{"formula": "interstitial O in amorphous InGaZnO4 (cooled at 270 K/ps)", "case": "at a site where it rests at charge 0 as a peroxide ion, with O bonded to Zn at 2.00 Å, In at 2.09 Å, and O bonded to In at 2.12 Å, Zn at 2.27 Å, Zn at 2.32 Å", "xc": "HISS", "remark": "a learned potential made the glass; not checked against measurements, and a related check on crystals missed; one site in one model; includes a lasting rearrangement of the glass", "transition level below conduction band (0/-2) [eV]": 1.67, "transition level above valence band (0/-2) [eV]": 1.47}